Simulation summary

## aqueous reaction Si(CH3)2(OH)-OH + H2O (Si–O cleavage, low-k organosilicate cluster model), extra explicit H2O: 3, medium: pure water, mechanism: associative
r2SCAN-D4/SMD//B3LYP-D4 results
remark: this method missed its lab check
ΔG(separated reactants → product complex) at 25 °C: 7.2 kJ mol⁻¹

## the aqueous cleavage of the Si-O bond of SiF3-OZr(OH)3 (a cluster model of a silicate of Zr) by water (helped by H3PO4), 3 further explicit waters, etchant at 1 mol/L, associative path
r2SCAN-D4/SMD//B3LYP-D4 results
remark: this method missed its lab check; includes the metal's uptake of water; the metal may hold too few waters; forms with a further bridge, which can be much lower, were left out
ΔG(separated reactants → product complex) at 25 °C: -44.3 kJ mol⁻¹

## the aqueous cleavage of the Si-O bond of Si(OH)F2-OSiH3 (a cluster model of SiO2) by water, 2 further explicit waters, in pure water, associative path
PBE0-D3(BJ)/SMD//B3LYP-D4 results
remark: this method missed its lab check
ΔG(separated reactants → product complex) at 25 °C: 12.3 kJ mol⁻¹

## breaking of the Al-O bond in a cluster model of Al2O3, AlF2(H2O)-OAl(OH)2(H2O), by aqueous H2O2 along a pathway that preserves the latter's O-O bond, 3 additional explicit waters, etchant concentration 1 mol/L, via initial coordination of the entering group to the metal
PBE0-D3(BJ)/SMD//B3LYP-D4 results
remark: this method missed its lab check; includes the metal's uptake of water; the metal may hold too few waters; forms with a further bridge, which can be much lower, were left out
ΔG(separated reactants → product complex) at 25 °C: 3.7 kJ mol⁻¹

## the aqueous oxidation of the Si-Ge bond of Si(OH)3-Ge(SiH3)3 (a cluster model of SiGe) by HO2⁻, 3 further explicit waters, etchant at 1 mol/L, multistep oxidation
PBE0-D3(BJ)/SMD//B3LYP-D4 results
remark: this method missed its lab check
ΔG(separated reactants → product complex) at 25 °C: -435.7 kJ mol⁻¹

## the aqueous cleavage of the Ga-As bond of Ga(OH)2(H2O)-AsH2 (a cluster model of GaAs) by acid hydrolysis with H3O⁺, 2 further explicit waters, etchant at 1 mol/L, hydrolysis
ωB97M-V/C-PCM//B3LYP-D4 results
remark: this method missed its lab check; includes the metal's uptake of water; the metal may hold too few waters
ΔG(separated reactants → product complex) at 25 °C: -4.3 kJ mol⁻¹

## aqueous cleavage of the Si-O bond of Si(OH)3-OB(OH)3⁻ (a cluster model of borosilicate glass) by two HF, associative reaction path, 1 M etchant as a preformed complex, 3 added explicit waters
ωB97M-V/C-PCM//B3LYP-D4 results
remark: this method missed its lab check
ΔG(separated reactants → product complex) at 25 °C: -30.3 kJ mol⁻¹

## aqueous Si-O scission with H3PO4 as the etching species (SiF3-OSi(OH)3 cluster for SiO2), 1 extra explicit H2O, 1 M etchant, associative mechanism
r2SCAN-D4/SMD//B3LYP-D4 results
remark: this method missed its lab check
ΔG(separated reactants → product complex) at 25 °C: 22.9 kJ mol⁻¹

## acid hydrolysis of the In–As bond in the InAs cluster model In(OH)2(H2O)-AsH2 by aqueous H3O⁺, 3 extra explicit H2O, [etchant] = 1 M, hydrolysis pathway
PBE0-D3(BJ)/SMD//B3LYP-D4 results
remark: this method missed its lab check; includes the metal's uptake of water; the metal may hold too few waters
ΔG(separated reactants → product complex) at 25 °C: 22.1 kJ mol⁻¹

## Si-N bond cleavage in SiF3-N(SiH3)2 (silicon nitride cluster model) by H2O2 in water, O-O bond of H2O2 retained, explicit solvation by 3 further H2O, 1 mol dm⁻³ etchant, by an associative mechanism
r2SCAN-D4/SMD//B3LYP-D4 results
remark: this method missed its lab check
ΔG(separated reactants → product complex) at 25 °C: -7.5 kJ mol⁻¹

## the aqueous cleavage of the Si-Si bond of SiF-Si at a corner of a ten-atom cage cut from silicon and capped with H, as on a (111) face (a cluster model of silicon) by F⁻ with NH4⁺, 3 further explicit waters, etchant at 1 mol/L, its parts already together, associative path
ωB97M-V/C-PCM//B3LYP-D4 results
remark: this method missed its lab check
ΔG(separated reactants → product complex) at 25 °C: -70.9 kJ mol⁻¹

## the aqueous cleavage of the Si-Ge bond of Si(OH)3-Ge(SiH3)3 (a cluster model of SiGe) by F⁻, 3 further explicit waters, etchant at 1 mol/L, associative path
LC-ωPBE-D3(BJ)/SMD//B3LYP-D4 results
remark: this method missed its lab check
ΔG(separated reactants → product complex) at 25 °C: -40.1 kJ mol⁻¹

## the aqueous cleavage of the Al-As bond of Al(OH)2(H2O)-AsH2 (a cluster model of AlAs) by HF, 3 further explicit waters, etchant at 1 mol/L, a path on which the metal first binds the new group
ωB97M-V/C-PCM//B3LYP-D4 results
remark: this method missed its lab check; includes the metal's uptake of water; the metal may hold too few waters
ΔG(separated reactants → product complex) at 25 °C: -116.2 kJ mol⁻¹

## In–N oxidation by Br2(aq) in InN modeled as the InCl2(H2O)-NH2 cluster, 3 extra explicit H2O, [etchant] = 1 M, multistep oxidation pathway
r2SCAN-D4/SMD//B3LYP-D4 results
remark: this method missed its lab check; includes the metal's uptake of water; the metal may hold too few waters
ΔG(separated reactants → product complex) at 25 °C: -17.3 kJ mol⁻¹

## the aqueous cleavage of the Hf-O bond of Hf(OSiH3)2(OH)-OSiH3 (a cluster model of a silicate of Hf) by H3PO4, 3 further explicit waters, etchant at 1 mol/L, a path on which the metal first binds the new group
LC-ωPBE-D3(BJ)/SMD//B3LYP-D4 results
remark: this method missed its lab check; includes the metal's uptake of water; the metal may hold too few waters; forms with a further bridge, which can be much lower, were left out
ΔG(separated reactants → product complex) at 25 °C: -61.5 kJ mol⁻¹

## Si–Ge bond-breaking reaction in the etching of SiGe by aqueous OH⁻ with N(CH3)4⁺, modeled by the SiH2(OH)-GeH3 cluster, associative reaction path, 1 M etchant as a preformed complex, 3 added explicit waters
r2SCAN-D4/SMD//B3LYP-D4 results
remark: this method missed its lab check
ΔG(separated reactants → product complex) at 25 °C: -96.0 kJ mol⁻¹

## aqueous Si-O scission with H3PO4 as the etching species (Si(OH)2F-OSiH3 cluster for SiO2), explicit solvation by 6 further H2O, 1 mol dm⁻³ etchant, by an associative mechanism
ωB97M-V/C-PCM//B3LYP-D4 results
remark: this method missed its lab check
ΔG(separated reactants → product complex) at 25 °C: 47.6 kJ mol⁻¹

## Si–N bond cleavage by F⁻ in the silicon nitride cluster model Si(OH)3-NHSiH3 in aqueous solution, explicit solvation by 4 further H2O, 1 mol dm⁻³ etchant, by an associative mechanism
PBE0-D3(BJ)/SMD//B3LYP-D4 results
remark: this method missed its lab check
ΔG(separated reactants → product complex) at 25 °C: -15.2 kJ mol⁻¹

## the aqueous cleavage of the Si-O bond of SiH(GeH3)2-OH (a cluster model of SiGe) by acid hydrolysis with H3O⁺, 3 further explicit waters, etchant at 1 mol/L, associative path
PBE0-D3(BJ)/SMD//B3LYP-D4 results
remark: this method missed its lab check; a structure keeps a stray imaginary mode; probably too high, as the hydronium must stay beside the bond
ΔG(separated reactants → product complex) at 25 °C: 21.2 kJ mol⁻¹